[DFT-r2SCAN] silver: compression modulus = 103 GPa; vs experimental value: bulk modulus 100.7 GPa (300 K)